Computed values

Q: What does GGA-PBEsol give for Cu2GeSe3TeZn (space group No. 8)?
A: The bulk modulus is 65 GPa.